Computed values

Formula  Space group  Case  Method  Result
cubic Ag3InTiSe4  P-43m, no. 215  -  SCAN  formation energy -0.50 eV/atom
monoclinic LiRuO3  P2_1/m, no. 11  -  DFT (LDA)  calculated E_gap 0.00 eV
TiMn2Ga5  I4/mmm  -  vdW-DF-C09  calculated E_gap 0.00 eV
tetragonal Ni2B  I4/mcm, no. 140  In_B, 1 of 8 replaced  r2SCAN+SOC  density of states within about 0.4 eV of the Fermi energy 0.688 states/eV per atom